First-principles data

formula & case & functional & remark & vacuum work function [eV] \\
\hline
titanium(IV) selenide & two-dimensional structure, cell parameters taken from TiS$_2$ & DFT-HSE06 & doubtful: this k-mesh is coarse for a metal & 5.18 \\
VCrI6 & sheet & DFT-PBEsol & - & 5.23 \\
GeBiSbS4 & sheet, +4% uniaxial strain in its plane, at right angles to a shortest lattice vector, other dimensions held & vdW-DF & doubtful & 6.36 \\
Bi$_2$NiS$_2$Te$_2$ & two-dimensional structure & DFT-PBEsol & doubtful & 4.63 \\
TiSSe & two-dimensional structure, cell parameters taken from ReSSe & revPBE & doubtful & 5.29 \\
NiFeO$_4$ & two-dimensional structure & DFT-PBE & - & 7.36 \\
WMoTe4 & sheet & DFT-PBE & - & 4.49 \\
HfVTiS$_6$ & two-dimensional structure & DFT-PBEsol & - & 5.76 \\
Hf3TaS3Se5 & sheet, +2% biaxial strain in its plane & DFT-r2SCAN & - & 5.04 \\
Nb2S3Se & sheet & PBEsol+SOC & doubtful & 5.88 \\
Ga$_2$Se$_2$Te & two-dimensional structure & rSCAN & doubtful & 5.61 \\
WVS2Te2 & sheet & DFT-r2SCAN & doubtful & 4.64 \\
NiFeBr$_4$ & two-dimensional structure & DFT-PBEsol & doubtful & 5.32 \\
TiReS4 & sheet, +1.5% biaxial strain in its plane & rSCAN & - & 6.05 \\
Cu2SeTe & sheet & DFT-HSE06 & doubtful: this k-mesh is coarse for a metal & 6.00 \\
YCI & two-dimensional structure, strained -1.2% along both in-plane axes & DFT (LDA) & - & 4.62 \\
MoHfS$_4$ & two-dimensional structure & DFT (LDA) & - & 6.36 \\
NbS2 & sheet & rev-vdW-DF2 & - & 6.33 \\
ReMoNb$_2$SeS$_7$ & two-dimensional structure & DFT-PBE & doubtful & 5.37 \\
SnSeTe & two-dimensional structure & WC & doubtful & 5.31 \\
WNbS$_4$ & two-dimensional structure, +2% in-plane uniaxial strain perpendicular to the shortest lattice vector & DFT-r2SCAN & - & 6.06 \\
VTiO$_4$ & two-dimensional structure, -1.5% in-plane uniaxial strain perpendicular to the shortest lattice vector & DFT-PBE & - & 6.28 \\
MoHf$_4$Se$_{10}$ & two-dimensional structure & DFT (LDA) & - & 5.61 \\
GeBi2Se2Te2 & sheet, -1% uniaxial strain in its plane, at right angles to a shortest lattice vector & DFT-PBE & doubtful & 4.45 \\
ReMoTe$_4$ & two-dimensional structure, uniaxial strain ε$_{xx}$ = +2.4%, x ∥ shortest lattice vector & DFT-PBEsol & - & 4.41 \\
SnCuO$_2$ & two-dimensional structure, strained +2.25% along both in-plane axes & DFT-r2SCAN & doubtful & 5.41 \\
SnTiSe$_4$ & two-dimensional structure, strained -0.75% along both in-plane axes & DFT-PBEsol & - & 5.64 \\
ZrWS$_3$Se & two-dimensional structure, cell parameters taken from WMoS$_3$Se & DFT-PBE & doubtful & 5.60 \\
tantalum(IV) selenide & two-dimensional structure, +2% in-plane uniaxial strain perpendicular to the shortest lattice vector & DFT-r2SCAN & - & 5.51 \\
VW$_2$S$_4$Se$_2$ & two-dimensional structure & DFT-r2SCAN & doubtful & 5.52 \\
tungsten(IV) telluride & two-dimensional structure & DFT-PBE & - & 4.44 \\
Au$_2$Te$_2$Se & two-dimensional structure & DFT-PBEsol & - & 4.79 \\